Calculated properties

palladium, (311)-oriented surface, 3.5 Å thick by vdW-DF-C09 (remark: doubtful: it includes the strain energy of another functional's geometry) => γ_surf 2.20 J/m^2; vs expt.: Pd (fcc, Fm-3m): mean surface energy = 2.1 J/m²
Pt5AgZn6 in #65, (010)-oriented surface, 6.0 Å thick by PET-OMAD-S (machine-learned potential) => γ_surf 1.59 J/m^2
ordered Li2S0.5Se0.5 in #123, (101)-oriented surface, 6.7 Å thick by LDA (remark: doubtful: it includes the strain energy of another functional's geometry) => γ_surf 0.41 J/m^2
AlB2-type BaGa2, (11-20)-oriented surface, 13.1 Å thick by vdW-DF-cx (remark: doubtful: it includes the strain energy of another functional's geometry) => γ_surf 1.02 J/m^2
V4NiGa in Cmmm, (010) surface, 12.4 Å film by SevenNet-0 (machine-learned potential) => γ_surf 3.22 J/m^2
dicobalt nitride in #58, (100)-oriented surface, 8.4 Å thick by PBEsol => γ_surf 2.39 J/m^2
thallium(I) astatide in #225, (001)-oriented surface, 7.0 Å thick by HISS (remark: doubtful: it includes the strain energy of another functional's geometry) => γ_surf 0.07 J/m^2
Ni3Cu7 in #12, (010)-oriented surface, 7.1 Å thick by r2SCAN => γ_surf 2.03 J/m^2
Li2EuGeS4 in #121, (100)-oriented surface, 13.0 Å thick by PET-OMat-S (machine-learned potential) => γ_surf 0.36 J/m^2
RhPt2Zn in R-3m, (11-20) surface, 9.6 Å film by MACE-MPA-0 (machine-learned potential) => γ_surf 1.83 J/m^2
LaRh2B2N in I4/mmm, (100) surface, 9.7 Å film by r²SCAN+rVV10 => γ_surf 2.28 J/m^2
WRh3Al2 in #123, (101)-oriented surface, 11.0 Å thick by r2SCAN => γ_surf 2.61 J/m^2
SrCa2Ir in #63, (001)-oriented surface, 4.6 Å thick by r2SCAN => γ_surf 0.53 J/m^2
SrCrO4 in I41/a, (001) surface, 6.1 Å film by MACE-MPA-0 (machine-learned potential) => γ_surf 0.40 J/m^2
CuIn2AsTe2 in #119, (100)-oriented surface, 8.7 Å thick by HSE06 (remark: doubtful: it includes the strain energy of another functional's geometry) => γ_surf 0.40 J/m^2
Ru3RhAl4 in I4/mmm, (100) surface, 10.5 Å film by PET-OMAD-S (machine-learned potential) => γ_surf 2.36 J/m^2